| Crystal | Case | Functional | Remark | Trap depth E_c − E_t (+1/−1) [eV] |
|---|---|---|---|---|
| amorphous InGaZnO4 with one O atom replaced by N | at an O site originally bonded to Ga at 1.89 Å, Zn at 1.95 Å, In at 2.12 Å | DFT-r2SCAN | a learned potential made the glass; not checked against measurements, and a related check on crystals missed; the RPA puts such levels lower in energy; one site in one model; includes a lasting rearrangement of the glass | 0.72 |